Calculated properties

crystal; theory; result
tetragonal MnPt (110) on cubic La2Zr2O7 (110); r²SCAN+rVV10; "minimum interfacial distance 1.95 Å; interface dipole 1.67 eV"
interface of MgSe with CdS, coherently strained to (110)-oriented InP; HSE06 with spin–orbit coupling; "CBO (CdS − MgSe) -1.216 eV; VBO (MgSe − CdS) -0.231 eV; calculated band gap Eg of MgSe 3.533 eV; calculated band gap Eg of CdS 2.087 eV"
F-43m BN(110) on Cmc21 K2Se3(010); r²SCAN+rVV10; "interfacial work of separation 0.54 J m-2; minimum interfacial distance 2.33 Å; interface dipole 1.05 eV"
cubic V3Sb (110) on hexagonal Os (10-11); r²SCAN+rVV10; "interfacial work of separation 6.61 J m-2; minimum interfacial distance 2.32 Å; ΔΦ (V3Sb relative to Os) -1.56 eV"